First-principles data

Compound & Symmetry & Method & Phonon-limited resistivity at room temperature along the most conductive direction (r2SCAN) [μΩ-cm] & Ratio of the largest to the smallest principal resistivity calculated with r2SCAN & Electrical resistivity due to phonon scattering at 77 K, calculated with Ziman's formula and the r2SCAN functional [μΩ-cm] & Phonon-limited temperature coefficient of resistivity α (r2SCAN, 300 K) [% per K] & Drude momentum relaxation time at room temperature calculated with r²SCAN [fs] & Intraband plasma energy at the r2SCAN level [eV] \\
\hline
Ti$_6$Ge$_5$ & Ibam, #72 & r²SCAN & 89.18 & 5.71 & 23.20 & 0.373 & 6.7 & 2.05 \\